compound & space group & case & theory & remark & result \\
\hline
Hg3ZnTe4 & I-42m & Cd substituting for Hg (site 1 of 2), 1 in 12 & r2SCAN meta-GGA & - & theoretical HOMO-LUMO energy gap ΔE$_{HL}$ 0.090 eV \\
Cd$_2$OTe & I$\bar{4}$2d, No. 122 & - & HSE06 hybrid DFT & - & theoretical E$_g$ (direct) 0.610 eV \\
BaLaTe2 & R-3m & (11-20) surface, 4.6 Å film & HSE06 hybrid DFT & - & theoretical energy band gap 0.00 eV \\
SnHfGe$_2$O$_8$ & Imm2, No. 44 & neutral H interstitial, 36-atom cell, from the pure elements & HSE06 hybrid DFT & doubtful: it includes the strain energy of another functional's geometry & E$_{form}$ 1.56 eV \\